DFT results

| Crystal | Case | Method | Remark | Tilt of the tails from the surface normal [degrees] |
|---|---|---|---|---|
| unmodified aluminum (111) | ordered monolayer of the alkyne C20H38 (R-C≡CH → RCC* + ½ H2, R = octadecyl), 1-molecule cell, 4.84 molecules/nm² | rev-vdW-DF2 | this kind of calculation missed its lab check; such tilts were far too large | 35 |